DFT results

Crystal; System; Theory; Dipole moment at R = 0.25 Å [D]; Dipole moment at R = 0.3 Å [D]; Dipole moment at R = 0.35 Å [D]; Dipole moment at R = 0.4 Å [D]; Dipole moment at R = 0.45 Å [D]; Dipole moment at R = 0.5 Å [D]
isolated system of one neutral sodium atom and one neutral hafnium atom; lowest electronic state found, positive when Hf carries the partial positive charge; scalar-relativistic r²SCAN; -1.22; -0.56; -1.71; -2.31; -2.86; -3.58